BaPtV2O8 in #147 was studied in DFT (r2SCAN), where its hole mass (in the ab plane) equals 9.3 m_e and its hole mass (along c) equals 2.8 m_e.
Within r2SCAN+U, Li2Mn3CrO8 in C2/m is found to have a hole mass (at 26° from the normal to the ab plane) of 1.1 m_e, a hole mass (along b) of 2.7 m_e and a hole mass (at 6° from [10−1]) of 18 m_e.